{"compound": "Nb₃AuZn", "space_group": "P2₁3", "method": "r2SCAN meta-GGA", "mean Bader charge (Nb) [e]": 0.55, "mean Bader charge (Au) [e]": -1.49, "mean Bader charge (Zn) [e]": -0.16}
{"compound": "Sm2ReO5", "space_group": "P4/n", "method": "r2SCAN meta-GGA", "mean Bader charge (Sm) [e]": 2.23, "mean Bader charge (Re) [e]": 1.95, "mean Bader charge (O) [e]": -1.28}
{"compound": "HfTi₂V", "space_group": "P4/mmm", "method": "r2SCAN meta-GGA", "mean Bader charge (Hf) [e]": -0.29, "mean Bader charge (Ti) [e]": 0.53, "mean Bader charge (V) [e]": -0.78}
{"compound": "Na₂MnSnS₄", "space_group": "C2", "method": "r2SCAN+rVV10", "mean Bader charge (Na) [e]": 0.87, "mean Bader charge (Mn) [e]": 1.23, "mean Bader charge (Sn) [e]": 1.60, "mean Bader charge (S) [e]": -1.14}
{"compound": "Sr₃CuSb₂O₉", "space_group": "C2/m", "method": "r2SCAN+U", "mean Bader charge (Sr) [e]": 1.64, "mean Bader charge (Cu) [e]": 1.34, "mean Bader charge (Sb) [e]": 3.06, "mean Bader charge (O) [e]": -1.38}
{"compound": "CaLa2Zn2", "space_group": "Cmcm", "method": "r2SCAN meta-GGA", "mean Bader charge (Ca) [e]": 1.28, "mean Bader charge (La) [e]": 0.62, "mean Bader charge (Zn) [e]": -1.26}
{"compound": "SnHCl₃", "space_group": "P2₁/c", "method": "r2SCAN+rVV10", "mean Bader charge (Sn) [e]": 1.34, "mean Bader charge (H) [e]": 0.37, "mean Bader charge (Cl) [e]": -0.57}
{"compound": "CeIrIn", "space_group": "P-62m", "method": "r2SCAN meta-GGA", "mean Bader charge (Ce) [e]": 1.45, "mean Bader charge (Ir) [e]": -1.63, "mean Bader charge (In) [e]": 0.18}
{"compound": "Cr4OF11", "space_group": "P1", "method": "r2SCAN+U", "mean Bader charge (Cr) [e]": 2.12, "mean Bader charge (O) [e]": -0.81, "mean Bader charge (F) [e]": -0.70}
{"compound": "TiRhPtGa", "space_group": "I4̄m2", "method": "r2SCAN meta-GGA", "mean Bader charge (Ti) [e]": 1.54, "mean Bader charge (Rh) [e]": -0.73, "mean Bader charge (Pt) [e]": -1.22, "mean Bader charge (Ga) [e]": 0.41}
{"compound": "YCu6Zn6", "space_group": "Immm", "method": "r2SCAN meta-GGA", "mean Bader charge (Y) [e]": 1.71, "mean Bader charge (Cu) [e]": -0.29, "mean Bader charge (Zn) [e]": 0.00}
{"compound": "CaBi₂PdO₆", "space_group": "R3", "method": "r2SCAN meta-GGA", "mean Bader charge (Ca) [e]": 1.57, "mean Bader charge (Bi) [e]": 1.90, "mean Bader charge (Pd) [e]": 1.50, "mean Bader charge (O) [e]": -1.14}
{"compound": "MoCr₁₀C₃", "space_group": "Fm3̄m", "method": "r2SCAN meta-GGA", "mean Bader charge (Mo) [e]": 0.03, "mean Bader charge (Cr) [e]": 0.53, "mean Bader charge (C) [e]": -1.76}
{"compound": "VN", "space_group": "I4₁md", "method": "r2SCAN meta-GGA", "mean Bader charge (V) [e]": 1.48, "mean Bader charge (N) [e]": -1.48}
{"compound": "CaRh2Al9", "space_group": "P6/mmm", "method": "r2SCAN meta-GGA", "mean Bader charge (Ca) [e]": 1.42, "mean Bader charge (Rh) [e]": -5.22, "mean Bader charge (Al) [e]": 1.00}
{"compound": "Y₅PdS₄", "space_group": "C2/m", "method": "r2SCAN meta-GGA", "mean Bader charge (Y) [e]": 1.75, "mean Bader charge (Pd) [e]": -2.10, "mean Bader charge (S) [e]": -1.66}
{"compound": "MgZn₂V₃O₈", "space_group": "C2/m", "method": "r2SCAN+U", "mean Bader charge (Mg) [e]": 1.75, "mean Bader charge (Zn) [e]": 1.35, "mean Bader charge (V) [e]": 2.03, "mean Bader charge (O) [e]": -1.32}
{"compound": "huntite-type GdAl₃(BO₃)₄", "method": "r2SCAN meta-GGA", "mean Bader charge (Gd) [e]": 2.24, "mean Bader charge (Al) [e]": 2.61, "mean Bader charge (B) [e]": 2.43, "mean Bader charge (O) [e]": -1.65}
{"compound": "HfWMn", "space_group": "Imma", "method": "r2SCAN meta-GGA", "mean Bader charge (Hf) [e]": 1.40, "mean Bader charge (W) [e]": -1.02, "mean Bader charge (Mn) [e]": -0.38}
{"compound": "C2H4LiNaO5", "space_group": "P-1", "method": "r2SCAN+rVV10", "mean Bader charge (Na) [e]": 0.89, "mean Bader charge (Li) [e]": 0.90, "mean Bader charge (H) [e]": 0.34, "mean Bader charge (C) [e]": 1.73, "mean Bader charge (O) [e]": -1.32}
{"compound": "Cu3BrCl3", "space_group": "P63/m", "method": "r2SCAN+U+rVV10", "mean Bader charge (Cu) [e]": 0.72, "mean Bader charge (Br) [e]": -0.44, "mean Bader charge (Cl) [e]": -0.57}
{"compound": "La₂OSe₂", "space_group": "P2₁/c", "method": "r2SCAN meta-GGA", "mean Bader charge (La) [e]": 1.95, "mean Bader charge (O) [e]": -1.37, "mean Bader charge (Se) [e]": -1.27}
{"compound": "ScAgAuIn", "space_group": "F4̄3m", "method": "r2SCAN meta-GGA", "mean Bader charge (Sc) [e]": 1.60, "mean Bader charge (Ag) [e]": -0.58, "mean Bader charge (Au) [e]": -1.31, "mean Bader charge (In) [e]": 0.30}
{"compound": "Sr2Zn5Sn3", "space_group": "Ibam", "method": "r2SCAN meta-GGA", "mean Bader charge (Sr) [e]": 1.39, "mean Bader charge (Zn) [e]": -0.16, "mean Bader charge (Sn) [e]": -0.66}
{"compound": "Ni2(O3)(SO4)", "space_group": "Pmn21", "method": "r2SCAN+U", "mean Bader charge (Ni) [e]": 1.40, "mean Bader charge (S) [e]": 4.08, "mean Bader charge (O) [e]": -0.98}
{"compound": "YNiCu", "space_group": "Pmma", "method": "r2SCAN meta-GGA", "mean Bader charge (Y) [e]": 1.70, "mean Bader charge (Ni) [e]": -0.95, "mean Bader charge (Cu) [e]": -0.75}
{"compound": "CoTiF₆", "space_group": "C2/m", "method": "r2SCAN+U", "mean Bader charge (Co) [e]": 1.62, "mean Bader charge (Ti) [e]": 2.61, "mean Bader charge (F) [e]": -0.70}
{"compound": "InCrBr₆", "space_group": "C2", "method": "r2SCAN+U+rVV10", "mean Bader charge (In) [e]": 1.52, "mean Bader charge (Cr) [e]": 1.49, "mean Bader charge (Br) [e]": -0.50}
{"compound": "BiAuOS", "space_group": "P2₁", "method": "r2SCAN meta-GGA", "mean Bader charge (Bi) [e]": 1.79, "mean Bader charge (Au) [e]": 0.09, "mean Bader charge (O) [e]": -1.23, "mean Bader charge (S) [e]": -0.65}
{"compound": "Ca12P5N2", "space_group": "C2/m", "method": "r2SCAN+rVV10", "mean Bader charge (Ca) [e]": 1.31, "mean Bader charge (P) [e]": -2.32, "mean Bader charge (N) [e]": -2.09}
{"compound": "K₃CaF₆", "space_group": "P2₁/c", "method": "r2SCAN meta-GGA", "mean Bader charge (K) [e]": 0.90, "mean Bader charge (Ca) [e]": 1.66, "mean Bader charge (F) [e]": -0.72}
{"compound": "BaSrCu₂P₂", "space_group": "P3̄m1", "method": "r2SCAN meta-GGA", "mean Bader charge (Ba) [e]": 1.29, "mean Bader charge (Sr) [e]": 1.42, "mean Bader charge (Cu) [e]": -0.04, "mean Bader charge (P) [e]": -1.32}